[PBEsol] RbKSc2P2O (I4mm): average volume per atom = 22.3 Å³/atom
[LDA] CuGeNS (R3m): average volume per atom = 18.9 Å³/atom
[PET-OMat-S (machine-learned potential)] Ta2AsP (Imm2), Imm2-type order, 50% pairs of dissimilar atoms: average volume per atom = 16.7 Å³/atom
[r²SCAN+D3(BJ)] SrMgBi4O8 (Cm): average volume per atom = 16.8 Å³/atom